cubic double perovskite strontium aluminum niobate, substitutional ruthenium impurity at the niobium site, sublattice concentration 1/4; DFT (r2SCAN) (remark: doubtful: two programs disagree under PBEsol); largest single-site spin moment (m$_{max}$): 1.973 μB